First-principles data

When SrTiN2O8 (space group #15) is calculated with DFT-r2SCAN, the mean distance from the N site to its 4 nearest neighbours is 1.374 Å.

We ran DFT-r2SCAN on In3Ga5N7Sb (space group #6) and found that its mean distance from the N site to its 4 nearest neighbours is 2.047 Å.

When Ru2As3N (space group Pm) is calculated with DFT-r2SCAN, the mean distance from the N site to its 4 nearest neighbours is 2.169 Å.

When Sr2CuN2O8 (space group C2/m) is calculated with DFT-r2SCAN, the mean distance from the N site to its 4 nearest neighbours is 1.389 Å.

We ran DFT-r2SCAN on Al3In2N2Sb3 (space group #8) and found that its mean distance from the N site to its 4 nearest neighbours is 2.143 Å.